At the optB88-vdW level, tetragonal Cu$_{9}$In$_{2}$Ge [P4/mmm] ((110) plane strained biaxially by +2%, remaining dimensions unchanged) shows a calculated bandgap of 0.00 eV.
According to hybrid DFT (HSE06), monoclinic TiNb$_{2}$TaC$_{4}$ [P2/m] (remark: doubtful: it includes the strain energy of another functional's geometry) has a ΔH$_{f}$ of -0.82 eV/atom.